Computed values

According to r2SCAN+rVV10, NaInTe2 (sodium indium telluride) (I4/mcm, No. 140) has a lowest optical phonon frequency of 48 1/cm, a frequency of the highest optical mode at the Γ point (LO–TO splitting included) of 194 1/cm and a ν(Na) for oscillation in unison with its own images of 87 1/cm. According to r2SCAN+D4, Ag2TeBr6 (R-3, No. 148) has an effective mass of electrons of 2.46 m0. At the r2SCAN level, ScTc3C (scandium technetium carbide) (Pm-3m, No. 221) shows a magnetic moment per atom of 0.5 μB/atom. At the r2SCAN level, BAsO4 (P-43n, No. 218) shows a crystallographic density Dx of 2.93 g/cc, a formation energy with respect to competing phases of 26 meV atom⁻¹ and an E_coh per atom of 5.20 eV atom⁻¹. Experiment gives BAsO4 (tetragonal, I-4) a density of 3.64 g/cm³ (298 K). According to r2SCAN, Ba7HfSn6O21 (P4/mmm) has an effective mass of electrons of 0.29 m0. At the r2SCAN level, scheelite-type NaTcO4 (I41/a, No. 88) shows an ε∞ (r2SCAN) of 3.15. At the PBEsol, harmonic level, Ac2CoGaO6 (actinium cobalt gallium oxide) (Fm-3m, No. 225) shows a lowest zone-centre optic phonon wavenumber calculated with PBEsol (negative when imaginary) of -81 1/cm, a highest zone-centre vibrational frequency in PBEsol neglecting LO–TO splitting of 728 1/cm, a lowest phonon frequency at cell-doubling q-points (PBEsol, negative if imaginary) of 73 1/cm, a most negative phonon frequency (PBEsol, 0 if no imaginary modes) of -81 1/cm, an ω_max (PBEsol phonons) of 729 1/cm and an octahedral tilt mode frequency (PBEsol, negative if imaginary) of -81 1/cm. At the r2SCAN+rVV10 with independent particles and HSE06's gap, where absorption reaches 1 per μm level, Hg4SiS6 (Cc, No. 9) shows an optical absorption edge taken at α = 1 μm⁻¹ of 1.33 eV. According to r2SCAN, of the electrons alone, at long wavelengths, DyB3O6 (C2) has a n of 1.644 and a birefringence of 0.125. According to r2SCAN, Ga2SiO5 (Cmc21, No. 36) has an electronic contribution to the dielectric constant of 2.80, a lowest optical phonon frequency ω_opt(Γ) of 78 1/cm and a frequency of the highest optical mode at the Γ point (LO–TO splitting included) of 1131 1/cm. According to r2SCAN, Hf2SbN2 (P-3m1, No. 164) (wavelength: 633, thickness: 10) has a minimum plasma frequency over polarization directions of 1.16 eV, a R(633 nm) of 38 %, a −ε1/ε2 at 633 nm of 0.00, a L* of 63, an a* of 6 and a CIE b* of 3. At the a learned potential, which relaxed it where DFT didn't level, TaSe2 (tantalum selenide) (I4/m, No. 87) shows an equilibrium volume predicted by a machine-learned interatomic potential of 23.93 A^3/atom, a MLIP formation energy of the MLIP-relaxed structure of -0.805 eV atom⁻¹ and a ML-potential energy above competing phases at the potential's own optimised structure of 147 meV atom⁻¹. At the a learned potential, harmonic, on a structure that the potential relaxed and DFT didn't level, BaPtHI (P3m1, No. 156) (element: Ba) shows a minimum optical mode frequency at Γ from a machine-learning force field (MLFF, imaginary modes negative) of -68 1/cm, a highest Γ-point phonon frequency without LO-TO splitting (machine-learning potential) of 2046 1/cm, a lowest vibrational wavenumber among modes that double the unit cell (machine-learned force field, negative when imaginary) of -68 1/cm, a MLIP minimum phonon frequency ω_min (negative if imaginary, otherwise 0) of -68 1/cm and a MLIP maximum phonon frequency of 2055 1/cm. According to r2SCAN, BaSrNH (R-3m) has an ε∞ (r2SCAN) of 5.70. At the r2SCAN level, CaLa3Bi3Te (calcium lanthanum bismuth telluride) (Pm-3m, No. 221) shows a mean atomic volume of 36 A^3/atom. According to r2SCAN, Mg2GeS2Cl2 (P21/m) has a magnetic moment per atom of 0.0 μB/atom.